a single Ta adatom at a close-packed step of Nb(110) by r²SCAN+rVV10 (remark: this method missed its lab check on barriers; the slab's magnetism may be an artefact) => hopping barrier along the step's foot 0.451 eV, barrier for descending the step by a hop, from its upper edge 1.820 eV, barrier for descending the step by exchange, from its upper edge 0.192 eV